{"formula": "rhombohedral BiFeO₃", "case": "(0001)-plane biaxial strain: +1.5%, cell clamped out of plane", "xc": "DFT (PBEsol)", "remark": "doubtful", "E(ε) − E(0) [meV per atom]": 5.305}